Computed values

Task: estimate the DFT (LDA) result for substitutional tungsten on the silver site (WAg) in φ-In2Ag (substituted fraction x = 1/8) (remark: doubtful: it includes the strain energy of another functional's geometry).
Answer: substitution energy E_sub 2.2 eV

Q: What does DFT-HSE06 give for substitutional iridium on the indium site (IrIn) in chalcopyrite InAgSe2 (substituted fraction x = 1/10) (remark: doubtful: the run may have ended in a false, metastable or unconverged electronic or spin state)?
A: The substitution energy E_sub is 4.0 eV.

Task: estimate the DFT-PBEsol result for substitutional palladium on the tin site (PdSn) in stannite-type SnZnCu2Se4 (substituted fraction x = 1/4).
Answer: substitution energy E_sub 1.2 eV

Q: What does PET-OMat-S (machine-learned potential) give for substitutional phosphorus on the nitrogen site (PN) in H4MnAs3NS6 (No. 146) (substituted fraction x = 1/4)?
A: The substitution energy E_sub is 2.6 eV.

Task: estimate the r2SCAN+rVV10 result for Mo substituting for Ta in KGeTaS5 (P-1) (1 in 6) (remark: doubtful: it includes the strain energy of another functional's geometry).
Answer: substitution energy E_sub 2.3 eV

Q: What does PET-OMat-S (machine-learned potential) give for substitutional cobalt on the rhodium site (CoRh) (site 2 of 2) in RhNb (No. 51) (substituted fraction x = 1/12)?
A: The substitution energy E_sub is 0.8 eV.

Task: estimate the MACE-MPA-0 (machine-learned potential) result for substitutional gallium on the mercury site (GaHg) (site 1 of 3) in Hg3Cd5Se4Te4 (No. 6) (substituted fraction x = 1/6).
Answer: substitution energy E_sub -0.3 eV

Task: estimate the DFT (LDA) result for substitutional selenium on the copper site (SeCu) in 3R β-CuCNS (substituted fraction x = 1/16) (remark: doubtful: it includes the strain energy of another functional's geometry).
Answer: substitution energy E_sub 2.5 eV

Q: What does DFT-HSE06 give for substitutional magnesium on the aluminum site (MgAl) in AlIn2Sb3 (No. 1) (substituted fraction x = 1/6)?
A: The substitution energy E_sub is -0.6 eV.

Q: What does MACE-MPA-0 (machine-learned potential) give for substitutional platinum on the nickel site (PtNi) in NiIrFeNb (No. 47) (substituted fraction x = 1/8)?
A: The substitution energy E_sub is -0.3 eV.

Task: estimate the OFR2 result for substitutional manganese on the tin site (MnSn) in 2H-SnS2 (No. 164) (substituted fraction x = 1/9) (remark: doubtful: it includes the strain energy of another functional's geometry).
Answer: substitution energy E_sub -0.4 eV

Q: What does TM give for substitutional aluminum on the zinc site (AlZn) in Zn3PdPt2Zr3 (No. 157) (substituted fraction x = 1/9) (remark: doubtful: it includes the strain energy of another functional's geometry)?
A: The substitution energy E_sub is -0.7 eV.

Q: What does MACE-MPA-0 (machine-learned potential) give for Pb substituting for Sn in PtPd9Sn2 (P4/mmm) (1 in 8)?
A: The substitution energy E_sub is 0.9 eV.

Task: estimate the DFT-PBEsol result for substitutional antimony on the tellurium site (SbTe) (site 2 of 4) in Cd3STe2 (No. 1) (substituted fraction x = 1/8).
Answer: substitution energy E_sub 1.4 eV

Task: estimate the DFT-PBEsol result for substitutional cadmium on the cobalt site (CdCo) in CoTa2 (No. 140) (substituted fraction x = 1/8).
Answer: substitution energy E_sub 2.9 eV

Task: estimate the TM result for substitutional indium on the aluminum site (InAl) (next to 1 As and 3 P) in Al3B2P4As (No. 8) (substituted fraction x = 1/21) (remark: doubtful: it includes the strain energy of another functional's geometry).
Answer: substitution energy E_sub 1.0 eV